First-principles data

formula & case & functional & remark & computed mean energy of the lowest majority-spin Mo d level in the gap (above the valence band edge) [eV] & computed bottom of the lowest majority-spin Mo d level in the gap (above the valence band edge) [eV] & computed top of the lowest majority-spin Mo d level in the gap (above the valence band edge) [eV] & filling of the lowest majority-spin Mo d level in the gap [%] & share on Mo of the lowest majority-spin Mo d level in the gap [%] \\
\hline
rutile GeO2 (P42/mnm) with Mo on 2.08% of the Ge sites (7.5×10²⁰ cm⁻³) & periodic array of neutral dopants, at the undoped r2SCAN lattice, no spin-orbit coupling & r²SCAN & not checked against measurements & 0.98 & 0.97 & 0.98 & 100 & 79 \\